First-principles data

CCSD(T)//ωB97X-D3(BJ) gives the gas-phase dissociative ionization e⁻ + AlMe(NMe3) → AlMe + NMe3⁺ + 2 e⁻ (remark: not checked against measurements) a 0 K thermochemical limit for the reaction of 8.41 eV.
PBE0-D3(BJ)//ωB97X-D3(BJ) predicts that electron-impact ion-pair formation from gas-phase OsF3 giving OsF2⁺ and F⁻ (remark: not checked against measurements) has a 0 K thermochemical limit for the reaction of 10.35 eV.
B2GP-PLYP-D3(BJ)//ωB97X-D3(BJ) predicts that electron-impact ion-pair formation from gas-phase GaHI giving GaH⁺ and I⁻ (remark: not checked against measurements) has a 0 K thermochemical limit for the reaction of 7.22 eV.
ωB97M-V//ωB97X-D3(BJ) predicts that the gas-phase dissociative electron attachment e⁻ + CuO → Cu⁻ + O (remark: not checked against measurements) has a 0 K thermochemical limit for the reaction of 1.76 eV.
CCSD(T)//ωB97X-D3(BJ) predicts that the gas-phase reaction e + SiH(NH2)3 → NH2⁺ + SiH(NH2)2 + 2e (remark: not checked against measurements) has a 0 K thermochemical limit for the reaction of 15.88 eV.
PBE0-D3(BJ)//ωB97X-D3(BJ) gives the gas-phase dissociative electron attachment e⁻ + CaMe2 → CaMe + CH3⁻ (remark: not checked against measurements) a 0 K thermochemical limit for the reaction of 2.07 eV.
r2SCAN-D4//ωB97X-D3(BJ) gives the gas-phase dissociative electron attachment e⁻ + SiHMeCl → SiMeCl⁻ + H (remark: not checked against measurements) a 0 K thermochemical limit for the reaction of 1.64 eV.
PBE0-D3(BJ)//ωB97X-D3(BJ) predicts that the gas-phase dissociative ionization e⁻ + BMeCl → BMe⁺ + Cl + 2 e⁻ (remark: not checked against measurements) has a 0 K thermochemical limit for the reaction of 12.90 eV.
PBE0-D3(BJ)//ωB97X-D3(BJ) gives Si2Br6(g) + e⁻ → SiBr3⁻(g) + SiBr3(g) (parent molecule: hexabromodisilane) (remark: not checked against measurements) a 0 K thermochemical limit for the reaction of 0.05 eV.
r2SCAN-D4//ωB97X-D3(BJ) gives the gas-phase dissociative electron attachment e⁻ + Bi(OMe)3 → Bi(OMe)2⁻ + OCH3 (remark: not checked against measurements) a 0 K thermochemical limit for the reaction of 1.19 eV.
ωB97M-V//ωB97X-D3(BJ) predicts that the polar dissociation of an isolated (CF3)2C=CH2 molecule to CF3C(CF2)CH2⁺ and F⁻ by electron impact (parent molecule: hexafluoroisobutene) (remark: not checked against measurements) has a 0 K thermochemical limit for the reaction of 9.61 eV.
PBE0-D3(BJ)//ωB97X-D3(BJ) gives the gas-phase ion-pair formation e⁻ + Hf(OEt)3 → Hf(OEt)2⁺ + OEt⁻ + e⁻ (remark: not checked against measurements) a 0 K thermochemical limit for the reaction of 9.27 eV.